RPBE at r²SCAN's lattice gives Al on La's site next to a vacancy of La in hexagonal La2O3 in P-3m1 (charge -3, C1 but nearly Cs symmetry) an interatomic distance d_Al–O from the defect Al, averaged over 4 adjacent O atoms of 1.813 Å.